Computed values

When CsRb₃Ba₄As₂Sb₂ in I4mm, tetragonal is calculated with PET-OMat-S (machine-learned potential) (remark: doubtful: a reported test of magnetic order or of stability may not show what is said of it), the energy of mixing from Cs2Ba2AsSb and Rb2Ba2AsSb in the P4mm structure is 1.224 meV/atom.